Simulation summary

| crystal | case | method | remark | Si 2p CEBE (zero at E_F, scale calibrated to one measured line) [eV] |
|---|---|---|---|---|
| m-HfO₂(010) between two W(110) contacts (5.6 extra O/nm²) | added Si atom (bonded to 3 O at 1.64 to 1.73 Å and 1 W at 2.68 Å; 2.0 Å into the monoclinic HfO2(010) from the electrode's outer plane) at Si on Hf's site (2.0 Å into the monoclinic HfO2(010) from the electrode's outer plane) in a stack | PBEsol ΔSCF on r2SCAN geometries | atoms' shifts narrowly missed their lab check; one small model of the interface; includes a wider rearrangement of the stack; the oxide's binding energies are probably too high | 101.49 |
| W(001)/orthorhombic Hf₀.₅Zr₀.₅O₂/W(001) stack with 6.0 extra O atoms per nm² | added Si atom (bonded to 4 O at 1.60 to 1.70 Å; 3.5 Å into the orthorhombic Hf0.5Zr0.5O2 from the electrode's outer plane that the polarization points towards) at Si on Zr's site (3.5 Å into the orthorhombic Hf0.5Zr0.5O2 from the electrode's outer plane that the polarization points towards) in a stack | PBEsol ΔSCF on r2SCAN geometries | atoms' shifts narrowly missed their lab check; one small model of the interface; the stack has a lower, rebuilt form; atoms move off their sites; the oxide's binding energies are probably too high | 103.07 |